Simulation summary

At the HSE level, a random alloy of Bi2O1.875S1.125 [P21/c] (remark: The cell didn't keep the structure that is given, since its atoms moved up to 2.2 Å from their sites, so its values are those of a distorted form) shows a calculated band gap E_g of 2.40 eV.

At the HSE level, a disordered solid solution of Ge0.119Ti0.881O2 [P42/mnm, tetragonal] shows a calculated band gap E_g of 3.43 eV.